Simulation summary

ordered Sn0.25Si0.75S2 [#81] by PET-OMAD-S (machine-learned potential) -> Hill-averaged shear modulus G_H 13.40 GPa, modulus of elasticity (Hill average) 33.05 GPa, highest Γ-point phonon frequency of the simulation cell 561.5 cm⁻¹, ΔH_mix relative to SiS2 (I-42d) and SnS2 (I-42d) -2.017 meV/atom, Poisson's ratio (Hill) 0.234, polycrystalline longitudinal sound velocity 3.750 km s⁻¹
In6P2AsSb3 [#156] by SevenNet-l3i5 (machine-learned potential) -> Hill-averaged shear modulus G_H 18.00 GPa, modulus of elasticity (Hill average) 47.08 GPa, stiffness matrix element C11 64.67 GPa, stiffness matrix element C12 27.98 GPa, stiffness matrix element C13 25.32 GPa, stiffness matrix element C33 81.48 GPa
HgZn2S2Te [#156] by Stillinger-Weber (force field) -> Hill-averaged shear modulus G_H 28.01 GPa, modulus of elasticity (Hill average) 76.20 GPa, stiffness matrix element C11 146.2 GPa, stiffness matrix element C12 79.59 GPa, stiffness matrix element C13 65.01 GPa, stiffness matrix element C33 116.1 GPa
MnCo5As [#123] by PBEsol (remark: doubtful) -> Hill-averaged shear modulus G_H 111.8 GPa, modulus of elasticity (Hill average) 286.1 GPa, stiffness matrix element C11 329.5 GPa, stiffness matrix element C12 128.4 GPa, stiffness matrix element C13 185.4 GPa, stiffness matrix element C33 289.3 GPa
Ti3HfC3N [#38] by SevenNet-l3i5 (machine-learned potential) -> Hill-averaged shear modulus G_H 174.6 GPa, modulus of elasticity (Hill average) 423.3 GPa, Poisson's ratio (Hill) 0.212, polycrystalline longitudinal sound velocity 8.123 km s⁻¹, v_t (polycrystal) 4.912 km s⁻¹, Debye temperature Θ_D from the average sound velocity 734.2 K
Au3Tl2InO6 [#12] by MACE-MPA-0 (machine-learned potential) -> Hill-averaged shear modulus G_H 28.42 GPa, modulus of elasticity (Hill average) 77.90 GPa, Poisson's ratio (Hill) 0.370, polycrystalline longitudinal sound velocity 3.694 km s⁻¹, v_t (polycrystal) 1.676 km s⁻¹, Debye temperature Θ_D from the average sound velocity 220.7 K
SrZnCdF6 [#149] by WC -> Hill-averaged shear modulus G_H 21.87 GPa, modulus of elasticity (Hill average) 59.35 GPa, highest Γ-point phonon frequency of the simulation cell 433.7 cm⁻¹, ΔH_mix relative to SrZn2F6 (P-31m) and SrCd2F6 (P-31m) 6.493 meV/atom, Poisson's ratio (Hill) 0.357, polycrystalline longitudinal sound velocity 4.646 km s⁻¹
Ti4AgC2Sb [#187] by PET-OMat-S (machine-learned potential) -> Hill-averaged shear modulus G_H 57.15 GPa, modulus of elasticity (Hill average) 148.6 GPa, stiffness matrix element C11 222.1 GPa, stiffness matrix element C12 86.22 GPa, stiffness matrix element C13 75.99 GPa, stiffness matrix element C33 195.8 GPa